Calculated properties

formula, symmetry, case, functional, remark, result
rhombohedral Mg3SiO5, R3m, -, DFT-PBE, -, crystal density 2.986 g/cm^3; average nearest-neighbor distance 1.833 angstrom; lattice parameter a 6.573 angstrom; length of lattice vector c 24.21 angstrom; average distance from the Mg site to its 6 nearest neighbors 2.198 angstrom
monoclinic InAu4Sb, C2, -, DFT-PBE, -, average DOS within approximately ±0.2 eV of the Fermi level 0.408 states/eV per atom
trigonal NaK2Cl3, P-3m1, (0001)-plane biaxial strain: -1.2%, SevenNet-l3i5 (machine-learned potential), -, atomic volume 28.7 Å^3/atom
cubic AlPr3C, Pm-3m, -, DFT-r2SCAN, "doubtful: the cells may be in different spin or electronic states, so their differences needn't come from the stated change", average DOS within approximately ±0.2 eV of the Fermi level 2.143 states/eV per atom; spin polarisation near the Fermi level 73.73 %; maximum local spin moment 1.976 μ_B